KPb2CrBr8 (P2/m) | r2SCAN+U+rVV10 | m*_DOS (electrons): 9.7 m0 | 300 K effective density of conduction-band states NC: 7.6e+20 cm⁻³ | energy separation to the next conduction band of the same spin: 0.00 eV | hole effective mass: 1.4 m0 | hole density-of-states effective mass: 1.9 m0 | effective density of states for holes at room temperature: 6.5e+19 cm⁻³
SrFeGa3 (Pm-3m) | r2SCAN | real part of the dielectric constant at a wavelength of 633 nm: 5.1 | dielectric loss factor ε″ at 633 nm wavelength: 28
Y2CoGa (P21/m) | r2SCAN | calculated energy gap: 0.00 eV
BaCa6V4O17 (R-3m) | r2SCAN+SOC | r2SCAN band gap with spin-orbit coupling: 2.88 eV
Zr8Rh3Cu (P4/mmm) | r2SCAN | worst-axis ρ0λ: 38.4 ×10⁻¹⁶ Ω m²
La3Cu2In7 (Cmmm) | r2SCAN | formation energy from the elements: -0.51 eV atom⁻¹
CsK4Pd3F12 (Im-3) | r2SCAN | calculated insulating-spin bandgap: 2.71 eV
Y2Pd2Pt4Si (I4/mmm) | r2SCAN | occupation n_4d per Y atom: 1.9 | occupied Y 4d band center relative to the Fermi level: -3.73 eV | occupation n_4d per Pd atom: 9.3 | occupied Pd 4d band center relative to the Fermi level: -3.61 eV | occupation n_5d per Pt atom: 9.1 | occupied Pt 5d band center relative to the Fermi level: -3.81 eV